Calculated properties

PbTiO3 (Pm-3m, #221), at 5 GPa / WC (remark: doubtful) / me*: 0.63 m0
Ba2ZrHfO6 (P4/mmm), on the lattice of Ba2ZrTiO6 / PBEsol / me*: 0.46 m0